Formula & Space group & Case & Theory & Surface energy per unit area [J/m²] \\
\hline
SrZnNi(PO$_{4}$)$_{2}$ (0 1 $\bar{1}$) surface & P$\bar{1}$, No. 2 & 2 O termination above O & r²SCAN+U & 0.54 \\